Task: estimate the ωB97M-V with measured sublimation enthalpies result for the reaction WO2Cl2(g) + 8/3 BH3(g) → W(s) + 2/3 BCl3(g) + 2 BH2OH(g) + H2(g) (remark: this method missed its lab check).
Answer: ΔH_rxn(298 K) -4.54 eV